Computed values

Task: estimate the BEEF-vdW result for ordered BaRuAs0.25P0.75 in I4mm, no. 107 (remark: doubtful: it includes the strain energy of another functional's geometry).
Answer: mixing energy relative to BaRuP and BaRuAs in the P4/nmm structure 2.511 meV per atom